CaMn₃O₆ (space group R3) | r2SCAN+U | formation energy -2.25 eV per atom